PET-OMat-S (machine-learned potential) run on TaNbMo2Co12 (space group P-6m2), +0.5% biaxial strain in the (0001) plane finished: E(ε) − E(0) = 0.900 meV atom⁻¹, average of the two in-plane principal stresses (tension taken as positive) = 2.438 GPa
DFT-PBE run on HfTiTa₂Si₈ (space group Pm) finished: E_form = -0.41 eV per atom
LAK run on Sc₄YN₅ (space group I4/mmm), +1% strain along the [001] axis, no transverse cell relaxation finished: theoretical lowest direct bandgap = 0.582 eV
DFT-PBEsol run on MAX-phase V₂GaN, -1% [0001] uniaxial strain finished: average volume per atom = 11.5 Å^3/atom